According to HSE06, the Si-Zn pair (Si$_{Ga}$–Zn$_{Ga}$) in InGaZnO$_4$ (P2/m, no. 10) (Ga and Zn ordered in rows, charge +1, spin 1/2, about C1 symmetry, nucleus: In with 6 O at 2.16 to 2.23 Å, 4.63 Å from the atom with the most spin) has an e²Qq/h of ¹¹⁵In of 185 MHz, an EFG asymmetry (V$_{xx}$ − V$_{yy}$)/V$_{zz}$ of 0.49, a spin density integrated over the atom's Voronoi cell of 0.000 electrons and a l = 0 projected spin population in the atom's PAW sphere of -0.001 electrons. According to HSE06, a Mn dopant on an In site in cubic In$_2$O$_3$ (charge 0, spin 2, on the In site with 6 O at a mean 2.19 Å, about C2 symmetry, nucleus: In with 6 O at 2.10 to 2.23 Å, 3.87 Å from the atom with the most spin, mean of 2 alike) (remark: the sign means little, as η is near 1) has an e²Qq/h of ¹¹⁵In of 134 MHz and an EFG asymmetry (V$_{xx}$ − V$_{yy}$)/V$_{zz}$ of 0.99.